{"formula": "AgZn4 intermetallic", "sg": "Immm", "xc": "r2SCAN", "formation energy [eV per atom]": 0.0}
{"formula": "LaScRuO6", "sg": "P312", "xc": "r2SCAN", "field gradient Vzz (La) [×10²¹ V/m²]": -7.06, "field gradient's asymmetry (La)": 0.00, "quadrupole coupling size (La) [MHz]": 35.2, "highest NQR line (La) [MHz]": 7.53, "field gradient Vzz (Sc) [×10²¹ V/m²]": 1.27, "field gradient's asymmetry (Sc)": 0.00}